Computed values

| formula | system | theory | remark | ¹⁷O QCC (C_Q) [MHz] |
|---|---|---|---|---|
| InGaZnO4 in a low-density amorphous state at 5.53 g/cm³ | O atom (bonded to 3 In; to 4 In without the defect; 2.40 Å from the defect) at an O vacancy holding one H (charge +1; as H on metal; the missing O was bonded to 3 In and 1 Ga; nearest metals Ga at 1.9 Å, In at 2.2 Å, In at 2.4 Å, In at 2.6 Å and Zn at 3.3 Å) | HSE06 on r2SCAN geometries | such values missed their lab check; a learned potential made the glass; includes a lasting rearrangement of the glass; the sign means little, as η is near 1 | 4.76 |